Calculated properties

HSE06 with independent particles gives kesterite-type Cu₂GeS₄Zn a HSE06 high-frequency dielectric constant in the independent-particle approximation of 6.21 and a HSE06 absorption coefficient at 193 nm of 85.17 per μm. In experiments on Cu2GeS4Zn (phase not stated), the electronic permittivity is 6.3 (Sellmeier extrapolation to infinite wavelength, spectroscopic ellipsometry).
HSE06 with independent particles gives Ca₃P₂Pd (space group #62) a HSE06 high-frequency dielectric constant in the independent-particle approximation of 9.70 and a HSE06 absorption coefficient at 248 nm of 91.38 per μm.